Calculated properties

bare NiSi(010), in the setting Pnma, whose b is the shortest axis, surface Ni atom (bonded to 4 Si, and to 2 C of the adsorbate; 0.2 Å above the adsorbate-free surface's top heavy atom) beside intact adsorbed benzene, coverage 0.89 per nm² / RPBE ΔSCF on r2SCAN+rVV10 geometries (remark: its lab check passed, but had no case like this; the thin slab distorts; the surface is metastable, as it has a lower form) / ΔEB(Ni 2p3/2) relative to the substrate line: -0.54 eV